compound	system	theory	remark	theoretical band gap (counting any defect levels) [eV]
P21/c HfO<sub>2</sub> with 6.25% of the cations replaced by Ca and 6.25% by Mo	stress-free, one quasi-random Hf28Ca2Mo2O64 cell	r²SCAN+rVV10	not checked against measurements	2.04